First-principles data

cubic SbRh$_{3}$ (Pm-3m)
functional: r2SCAN+SOC
formation energy: -0.27 eV/atom

tetragonal K$_{2}$MgGeSe$_{4}$ (I-42m)
functional: SevenNet-0 (machine-learned potential)
lowest optical phonon at the zone centre (negative if imaginary): 55.52 cm⁻¹

monoclinic CsHF (C2/m), at a pressure of 3 GPa
functional: SOGGA
remark: without LO-TO splitting
highest zone-center phonon frequency: 3847 cm-1

tetragonal AlSnSe$_{2}$ (I4/mcm)
functional: HSE06
density of states within about 0.4 eV of the Fermi level: 0.254 states/eV per atom
highest zone-centre vibration of the computed cell: 414.1 cm⁻¹

CuHg2GaTe2S2 (C2)
functional: HSEsol
volume: 25.5 Å³/atom

monoclinic BaNb$_{2}$O$_{6}$ (C2/m), -1.6% uniaxial strain parallel to [001]
functional: SevenNet-l3i5 (machine-learned potential)
lowest optical phonon at the zone centre (negative if imaginary): 77.26 cm⁻¹

rhombohedral ordered HgS$_{0.6}$Se$_{0.4}$ (R3m)
functional: r2SCAN
formation energy: -0.23 eV/atom

monoclinic ZnAl$_{2}$ZrN$_{4}$ (Pm)
functional: PET-MAD-S 1.6+D3(BJ) (machine-learned potential)
remark: without LO-TO splitting
highest zone-center phonon frequency: 767 cm-1

cubic TiCu$_{2}$Ga (Fm-3m)
functional: PET-OMat-S (machine-learned potential)
volume: 13.6 Å³/atom

tetragonal V$_{2}$NiSi (P4/mmm)
functional: HSE06
lowest optical phonon at the zone centre (negative if imaginary): 173.1 cm⁻¹

monoclinic In$_{2}$Al$_{2}$NAs$_{3}$ (Cm)
functional: PET-OMat-S+D3(BJ) (machine-learned potential)
lowest optical phonon at the zone centre (negative if imaginary): 43.15 cm⁻¹

YWO4 (Cmmm), -1% biaxial strain in the (001) plane
functional: HSE06
calculated band gap: 0.00 eV